{"formula": "V-for-Si substitution in the near-interface region of SiO2 on polar-oriented 4H-SiC", "case": "1.3 Å into the 4H-SiC from interface 2, the C face, (000-1), of 4H-SiC against SiO2, at a site bonded to 4 C", "xc": "HSE06", "remark": "one site in one model; shallow levels aren't counted", "stable charge with the Fermi level at the VBM of 4H-SiC [e]": 1, "stable charge with the Fermi level at the CBM of 4H-SiC [e]": -1}